{"compound": "monoclinic hafnium oxide", "system": "pair made of Lu replacing Hf and Ta replacing Hf, in its lowest form at each charge", "method": "r²SCAN", "remark": "not checked against measurements", "relaxation volume in charge state 0 [Å^3]": 1.3, "formation energy sensitivity to equibiaxial tensile strain in the (001) plane for the defect with charge 0, ∂E_form/∂ε [meV/%]": -19, "strain coefficient of the formation energy for uniaxial stress along [100], tension positive, charge state q = 0 [meV/%]": -8}
{"compound": "baddeleyite (zirconia)", "system": "pair made of Sr replacing Zr and Ti replacing Zr, in its lowest form at each charge", "method": "HSE06", "remark": "not checked against measurements", "ΔV_rel (q = -2, EF = EV) [Å^3]": 10.1, "relaxation volume at charge -2, Fermi level at the bottom of the conduction band [Å^3]": 11.2, "linear strain dependence of the formation energy under in-plane biaxial tension on (001), defect charge -2, Fermi level pinned at the valence band edge [meV/%]": -177, "strain derivative of the defect formation energy under uniaxial tension along [100], charge state -2, Fermi level at the VBM [meV/%]": -124}
{"compound": "zinc-blende ZnSe", "space_group": "F-43m", "system": "vacancy of Se, in its lowest form at each charge", "method": "HSE06", "remark": "not checked against measurements", "relaxation volume in charge state 0 [Å^3]": -23.4, "formation energy sensitivity to equibiaxial tensile strain in the (001) plane for the defect with charge 0, ∂E_form/∂ε [meV/%]": 77, "strain sensitivity of the defect formation energy under [110] uniaxial tensile stress, signed minimum over orientations (q = 0) [meV/%]": 13, "maximum ∂E_form/∂ε over orientations, uniaxial tension along [110] with lateral relaxation, charge state 0 [meV/%]": 64}
{"compound": "wurtzite gallium nitride", "space_group": "P63mc", "system": "pair made of Ca replacing Ga and Cd replacing Ga, in its lowest form at each charge", "method": "HSEsol", "remark": "the spin is unsure; not checked against measurements", "ΔV_rel (q = +1, EF = EV) [Å^3]": 19.1, "relaxation volume at charge +1, Fermi level at the bottom of the conduction band [Å^3]": 25.0, "linear strain dependence of the formation energy under in-plane biaxial tension on (001), defect charge +1, Fermi level pinned at the valence band edge [meV/%]": -444, "strain derivative of the defect formation energy for uniaxial stress along [100] (tensile strain positive), charge state +1, EF at the VBM, minimum over defect orientations [meV/%]": -172, "strain coefficient of the formation energy (tension positive) for uniaxial loading along [100] with free lateral relaxation, most positive over orientations, charge +1, Fermi level at EV [meV/%]": -109}
{"compound": "θ-Al2O3", "space_group": "C2/m", "system": "Mg on Al's site next to Mg on Al's site, in its lowest form at each charge", "method": "HSEsol", "remark": "not checked against measurements", "ΔV_rel (q = +1, EF = EV) [Å^3]": 13.4, "relaxation volume at charge +1, Fermi level at the bottom of the conduction band [Å^3]": 20.6}
{"compound": "titanium carbide", "space_group": "Fm-3m", "system": "N interstitial, another low site, N takes a site of C and pushes that atom out, N next to 6 Ti and 1 C, host C displaced off the lattice sites, 0.17 Å from the nearest ideal C site", "method": "r²SCAN", "remark": "rough, from a coarse k-mesh", "trace of the relaxation volume tensor [Å^3]": 5.7}
{"compound": "zinc-blende ZnS", "space_group": "F-43m", "system": "Sn on Zn's site, in its lowest form at each charge", "method": "DD-r²SCAN", "remark": "not checked against measurements", "ΔV_rel (q = +1, EF = EV) [Å^3]": 18.8, "relaxation volume at charge +1, Fermi level at the bottom of the conduction band [Å^3]": 28.7, "linear strain dependence of the formation energy under in-plane biaxial tension on (001), defect charge +1, Fermi level pinned at the valence band edge [meV/%]": -75, "strain derivative of the defect formation energy under uniaxial tension along [110], charge state +1, Fermi level at the VBM [meV/%]": -38}
{"compound": "fluorite calcium fluoride", "system": "pair made of Na replacing Ca and Y replacing Ca, in its lowest form at each charge", "method": "DD-r²SCAN", "remark": "not checked against measurements", "relaxation volume in charge state 0 [Å^3]": 0.4, "biaxial strain coefficient of the defect formation energy ((001) plane, tensile positive), lowest value over all orientations, charge state 0 [meV/%]": -5, "upper bound over defect orientations of the formation energy change per unit tensile biaxial strain in the (001) plane, defect charge 0 [meV/%]": -2, "strain sensitivity of the defect formation energy under [110] uniaxial tensile stress, signed minimum over orientations (q = 0) [meV/%]": -4, "maximum ∂E_form/∂ε over orientations, uniaxial tension along [110] with lateral relaxation, charge state 0 [meV/%]": 1}
{"compound": "alpha-quartz SiO2", "space_group": "P3221", "system": "Al on Si's site next to Al on Si's site, in its lowest form at each charge", "method": "DD-r²SCAN", "remark": "not checked against measurements", "relaxation volume in charge state 0 [Å^3]": 23.7, "formation energy sensitivity to equibiaxial tensile strain in the (001) plane for the defect with charge 0, ∂E_form/∂ε [meV/%]": -147, "strain sensitivity of the defect formation energy under [100] uniaxial tensile stress, signed minimum over orientations (q = 0) [meV/%]": -90, "maximum ∂E_form/∂ε over orientations, uniaxial tension along [100] with lateral relaxation, charge state 0 [meV/%]": -16}
{"compound": "silicon-I", "system": "pair made of Au at a substitutional site and C at a substitutional site, in its lowest form at each charge", "method": "HSE06", "relaxation volume in charge state 0 [Å^3]": -22.1, "biaxial strain coefficient of the defect formation energy ((001) plane, tensile positive), lowest value over all orientations, charge state 0 [meV/%]": 141, "upper bound over defect orientations of the formation energy change per unit tensile biaxial strain in the (001) plane, defect charge 0 [meV/%]": 228, "strain sensitivity of the defect formation energy under [110] uniaxial tensile stress, signed minimum over orientations (q = 0) [meV/%]": 20, "maximum ∂E_form/∂ε over orientations, uniaxial tension along [110] with lateral relaxation, charge state 0 [meV/%]": 189}
{"compound": "bixbyite indium oxide", "system": "pair made of Zn replacing In and an In-site vacancy, in its lowest form at each charge", "method": "HSE06", "remark": "not checked against measurements", "ΔV_rel (q = -1, EF = EV) [Å^3]": -0.9, "relaxation volume at charge -1, Fermi level at the bottom of the conduction band [Å^3]": -6.8}
{"compound": "c-boron nitride", "system": "pair made of Be replacing B and S replacing N, in its lowest form at each charge", "method": "r²SCAN", "remark": "not checked against measurements", "relaxation volume in charge state 0 [Å^3]": 11.4, "formation energy sensitivity to equibiaxial tensile strain in the (001) plane for the defect with charge 0, ∂E_form/∂ε [meV/%]": -438, "strain sensitivity of the defect formation energy under [110] uniaxial tensile stress, signed minimum over orientations (q = 0) [meV/%]": -235, "maximum ∂E_form/∂ε over orientations, uniaxial tension along [110] with lateral relaxation, charge state 0 [meV/%]": -205}
{"compound": "4H-silicon carbide", "system": "pair made of a Si antisite on the C site and Ti replacing Si, in its lowest form at each charge", "method": "HSE06", "remark": "not checked against measurements", "relaxation volume in charge state 0 [Å^3]": 18.5, "formation energy sensitivity to equibiaxial tensile strain in the (001) plane for the defect with charge 0, ∂E_form/∂ε [meV/%]": -630, "strain coefficient of the formation energy for uniaxial stress along [100], tension positive, charge state q = 0 [meV/%]": -249}
{"compound": "HfZrO4", "space_group": "Pc", "system": "N on O's site next to N on O's site, an ordered alloy, in its lowest form at each charge", "method": "DD-r²SCAN", "remark": "not checked against measurements", "ΔV_rel (q = +1, EF = EV) [Å^3]": 5.6, "relaxation volume at charge +1, Fermi level at the bottom of the conduction band [Å^3]": 7.8}
{"compound": "gallium antimonide-I", "system": "pair made of a Ga antisite on the Sb site and a Ga antisite on the Sb site, in its lowest form at each charge", "method": "r²SCAN", "remark": "not checked against measurements", "ΔV_rel (q = -2, EF = EV) [Å^3]": -19.1, "relaxation volume at charge -2, Fermi level at the bottom of the conduction band [Å^3]": -64.3, "min. slope of formation energy vs. (001) biaxial tensile strain across orientational variants of the defect, q = -2, EF = VBM [meV/%]": 38, "(dE_f/dε_∥)_max over orientations, (001) biaxial strain, tension positive, q = -2, EF = E_VBM [meV/%]": 144, "strain derivative of the defect formation energy for uniaxial stress along [110] (tensile strain positive), charge state -2, EF at the VBM, minimum over defect orientations [meV/%]": 12, "strain coefficient of the formation energy (tension positive) for uniaxial loading along [110] with free lateral relaxation, most positive over orientations, charge -2, Fermi level at EV [meV/%]": 141}
{"compound": "rhombohedral lanthanum aluminate", "system": "Ru interstitial, in the lowest form on its migration path", "method": "r²SCAN", "remark": "rough, as the host's stress is far from linear; a rival form or path lies close; depends on the cell's size; not checked against measurements", "ΔV_rel (q = +1, EF = EV) [Å^3]": 20.6, "relaxation volume at charge +1, Fermi level at the bottom of the conduction band [Å^3]": 19.6}
{"compound": "wurtzite BeO", "space_group": "P63mc", "system": "interstitial K, in the lowest form on its migration path", "method": "PBEsol", "remark": "not checked against measurements", "ΔV_rel (q = +1, EF = EV) [Å^3]": 25.3, "relaxation volume at charge +1, Fermi level at the bottom of the conduction band [Å^3]": 33.0}
{"compound": "zinc-blende InP", "space_group": "F-43m", "system": "O on P's site next to Sn on In's site, in its lowest form at each charge", "method": "DD-r²SCAN", "remark": "the pair may not be bound", "ΔV_rel (q = +2, EF = EV) [Å^3]": -7.7, "relaxation volume at charge +2, Fermi level at the bottom of the conduction band [Å^3]": 20.4, "min. slope of formation energy vs. (001) biaxial tensile strain across orientational variants of the defect, q = +2, EF = VBM [meV/%]": 18, "(dE_f/dε_∥)_max over orientations, (001) biaxial strain, tension positive, q = +2, EF = E_VBM [meV/%]": 38, "strain derivative of the defect formation energy for uniaxial stress along [110] (tensile strain positive), charge state +2, EF at the VBM, minimum over defect orientations [meV/%]": -19, "strain coefficient of the formation energy (tension positive) for uniaxial loading along [110] with free lateral relaxation, most positive over orientations, charge +2, Fermi level at EV [meV/%]": 43}
{"compound": "cubic yttrium oxide", "space_group": "Ia-3", "system": "Ta interstitial, in the lowest form on its migration path", "method": "HSE06", "remark": "not checked against measurements", "ΔV_rel (q = +2, EF = EV) [Å^3]": 13.1, "relaxation volume at charge +2, Fermi level at the bottom of the conduction band [Å^3]": 22.4}
{"compound": "palladium silicide", "space_group": "P-62m", "system": "Pd-site vacancy, site of multiplicity 3 and symmetry m2m, lowest such form found", "method": "r²SCAN", "remark": "the crystal distorts easily, so it may depend on the cell", "relaxation volume V_rel calculated with a supercell of 108 lattice sites [Å^3]": -2.7}
{"compound": "wurtzite AlN", "space_group": "P63mc", "system": "S on N's site next to Zr on Al's site, in its lowest form at each charge", "method": "DD-r²SCAN", "remark": "not checked against measurements", "ΔV_rel (q = +1, EF = EV) [Å^3]": 21.5, "relaxation volume at charge +1, Fermi level at the bottom of the conduction band [Å^3]": 28.5, "linear strain dependence of the formation energy under in-plane biaxial tension on (001), defect charge +1, Fermi level pinned at the valence band edge [meV/%]": -425, "strain derivative of the defect formation energy for uniaxial stress along [100] (tensile strain positive), charge state +1, EF at the VBM, minimum over defect orientations [meV/%]": -174, "strain coefficient of the formation energy (tension positive) for uniaxial loading along [100] with free lateral relaxation, most positive over orientations, charge +1, Fermi level at EV [meV/%]": -140}
{"compound": "C-type scandium oxide", "system": "pair made of Mg replacing Sc and an O-site vacancy, in its lowest form at each charge", "method": "DD-r²SCAN", "remark": "not checked against measurements", "relaxation volume in charge state 0 [Å^3]": -1.6}
{"compound": "tantalum diboride", "space_group": "P6/mmm", "system": "fluorine trapped by the boron vacancy, F next to 1 B", "method": "r²SCAN", "remark": "the real crystal is probably full of vacancies, unlike this ideal one; rough, from a coarse k-mesh", "trace of the relaxation volume tensor [Å^3]": 7.9}
{"compound": "β-silicon nitride", "space_group": "P63/m", "system": "pair made of C replacing N and a Si antisite on the N site, in its lowest form at each charge", "method": "r²SCAN", "remark": "the pair may not be bound; not checked against measurements", "ΔV_rel (q = -2, EF = EV) [Å^3]": 16.1, "relaxation volume at charge -2, Fermi level at the bottom of the conduction band [Å^3]": 11.5, "linear strain dependence of the formation energy under in-plane biaxial tension on (001), defect charge -2, Fermi level pinned at the valence band edge [meV/%]": -327, "strain derivative of the defect formation energy for uniaxial stress along [100] (tensile strain positive), charge state -2, EF at the VBM, minimum over defect orientations [meV/%]": -261, "strain coefficient of the formation energy (tension positive) for uniaxial loading along [100] with free lateral relaxation, most positive over orientations, charge -2, Fermi level at EV [meV/%]": 140}
{"compound": "HfSiO4", "space_group": "I41/amd", "system": "Ti on Hf's site next to interstitial H, in its lowest form at each charge", "method": "DD-r²SCAN", "remark": "not checked against measurements", "ΔV_rel (q = +1, EF = EV) [Å^3]": -4.3, "relaxation volume at charge +1, Fermi level at the bottom of the conduction band [Å^3]": -0.4, "linear strain dependence of the formation energy under in-plane biaxial tension on (001), defect charge +1, Fermi level pinned at the valence band edge [meV/%]": 98, "strain derivative of the defect formation energy for uniaxial stress along [100] (tensile strain positive), charge state +1, EF at the VBM, minimum over defect orientations [meV/%]": 2, "strain coefficient of the formation energy (tension positive) for uniaxial loading along [100] with free lateral relaxation, most positive over orientations, charge +1, Fermi level at EV [meV/%]": 90}
{"compound": "bcc Fe", "space_group": "Im-3m", "system": "W on Fe's site", "method": "RPBE", "remark": "this method missed its lab check", "trace of the relaxation volume tensor [Å^3]": 6.6, "slope of the defect formation energy versus biaxial strain in the (110) plane (tensile positive) [meV/%]": -81, "slope of defect formation energy vs. axial tensile strain, uniaxial stress in the [100] direction [meV/%]": -22}
{"compound": "wurtzite zinc oxide", "space_group": "P63mc", "system": "pair made of Ag replacing Zn and In replacing Zn, in its lowest form at each charge", "method": "HSE06", "remark": "not checked against measurements", "relaxation volume in charge state 0 [Å^3]": 14.9, "formation energy sensitivity to equibiaxial tensile strain in the (001) plane for the defect with charge 0, ∂E_form/∂ε [meV/%]": -160, "strain sensitivity of the defect formation energy under [100] uniaxial tensile stress, signed minimum over orientations (q = 0) [meV/%]": -47, "maximum ∂E_form/∂ε over orientations, uniaxial tension along [100] with lateral relaxation, charge state 0 [meV/%]": -44}
{"compound": "A-lanthanum oxide", "system": "S interstitial, in the lowest form on its migration path", "method": "r²SCAN", "remark": "a rival form or path lies close; not checked against measurements", "ΔV_rel (q = +2, EF = EV) [Å^3]": 20.1, "relaxation volume at charge +2, Fermi level at the bottom of the conduction band [Å^3]": 20.7}
{"compound": "zinc-blende gallium arsenide", "system": "pair made of Be replacing Ga and an As-site vacancy, in its lowest form at each charge", "method": "r²SCAN", "ΔV_rel (q = +2, EF = EV) [Å^3]": 10.8, "relaxation volume at charge +2, Fermi level at the bottom of the conduction band [Å^3]": 46.2, "linear strain dependence of the formation energy under in-plane biaxial tension on (001), defect charge +2, Fermi level pinned at the valence band edge [meV/%]": -56, "strain derivative of the defect formation energy for uniaxial stress along [110] (tensile strain positive), charge state +2, EF at the VBM, minimum over defect orientations [meV/%]": -32, "strain coefficient of the formation energy (tension positive) for uniaxial loading along [110] with free lateral relaxation, most positive over orientations, charge +2, Fermi level at EV [meV/%]": -23}
{"compound": "cuprite cuprous oxide", "system": "pair made of Cl replacing O and Zn replacing Cu, in its lowest form at each charge", "method": "DD-r²SCAN", "remark": "not checked against measurements", "ΔV_rel (q = +1, EF = EV) [Å^3]": 18.5, "relaxation volume at charge +1, Fermi level at the bottom of the conduction band [Å^3]": 21.8}
{"compound": "dimolybdenum carbide", "space_group": "Pbcn", "system": "Cl interstitial, most stable site, Cl next to 6 Mo and 3 C, host C displaced off the lattice sites", "method": "r²SCAN", "remark": "rough, from a coarse k-mesh", "trace of the relaxation volume tensor [Å^3]": 15.8}
{"compound": "niobium trialuminide", "space_group": "I4/mmm", "system": "helium trapped by the niobium vacancy, He next to 12 Al", "method": "r²SCAN", "remark": "rough, from a coarse k-mesh", "trace of the relaxation volume tensor [Å^3]": 0.8}